Simulation summary

| formula | symmetry | system | theory | remark | result |
|---|---|---|---|---|---|
| C8H7NTe2 | P2_1, no. 4 | - | rVV10 | - | calculated band gap 0.36 eV |
| Al4 Mg1 Y1 | F-43m, no. 216 | - | DFT-HSE06 | doubtful: it includes the strain energy of another functional's geometry | formation energy -0.28 eV/atom |
| Si6 Ta1 V2 | C222, no. 21 | pressure: 2.5 GPa | LDA+SOC | - | density of states within about 0.2 eV of the Fermi level 0.481 states/eV per atom |
| Se4 Sr2 V1 | I4/mmm, no. 139 | - | DFT-r2SCAN | - | net magnetic moment 0.15 μB/atom |
| Ir2 Mg1 Se6 | Cmmm, no. 65 | - | DFT-r2SCAN | - | volume 21.9 Å³/atom |
| Sc5Ag4Sn | P4/mmm | on the lattice of Sc5Ag4Al | PET-OMat-S (machine-learned potential) | - | elastic constant C44 46.69 GPa; Poisson's ratio (Hill average) 0.380 |
| Ca1 O2 Sr1 | R-3m, no. 166 | biaxially strained by +2% in the (0001) plane, cell otherwise fixed | DFT-HSE06 | - | calculated smallest direct gap 5.204 eV; hole mass (harmonic mean over directions) 0.928 m_e; energy relative to the unstrained cell 9.012 meV/atom; mean in-plane stress, positive in tension 4.554 GPa |
| Li1 Se2 Yb1 | R-3m, no. 166 | at the lattice parameters of LiYbS2 | BEEF-vdW | 4f levels left out | hole mass (harmonic mean over directions) 0.471 m_e; shear modulus (Hill average) 44.46 GPa; Young's modulus (Hill average) 112.6 GPa; elastic constant C11 146.5 GPa; elastic constant C12 48.68 GPa |